First-principles data

With LDA, we obtain for C substituting for N in Mg4VN4 (P-43m) (25% C) a density of states within about 0.4 eV of the Fermi energy of 0.014 states/eV per atom, a net spin magnetic moment per cell of 0.000 μ_B and a largest local spin magnetic moment μ$_{spin}$ of 0.000 μ_B.

Calculations on a Pd-for-Ir substitution (site 1 of 3) in Ir$_{4}$MgSb$_{3}$Sr$_{2}$ (#21) (1/12 substitution) with HSE06 yield a density of states within about 0.4 eV of the Fermi energy of 0.413 states/eV per atom.

Calculations on a neutral Si-site vacancy in fluorite-type NiSi$_{2}$ (24-atom supercell) with PBEsol yield a density of states within about 0.4 eV of the Fermi energy of 0.276 states/eV per atom.

Calculations on a neutral Sb-site vacancy in Au$_{2}$SbY$_{5}$ (#140) (32-atom supercell) with HSE06 yield a density of states within about 0.4 eV of the Fermi energy of 0.646 states/eV per atom.

Calculations on Au$_{3}$Ge$_{4}$La$_{2}$Pd (#115) with r2SCAN+SOC yield a density of states within about 0.4 eV of the Fermi energy of 0.412 states/eV per atom.

With r2SCAN+D3(BJ)+SOC, we obtain for a neutral Mg-site vacancy in AuInMg$_{2}$ (#123) (32-atom supercell) a density of states within about 0.4 eV of the Fermi energy of 0.322 states/eV per atom.

Calculations on neutral antisite Y on the Ga sublattice (10-fold site) in Ga$_{3}$Y (#12) (36-atom supercell) with PBEsol yield a density of states within about 0.4 eV of the Fermi energy of 0.371 states/eV per atom.

Calculations on Pt substituting for Al in B2 PdAl (Pm-3m) (1 in 16) with r²SCAN yield a density of states within about 0.4 eV of the Fermi energy of 0.280 states/eV per atom.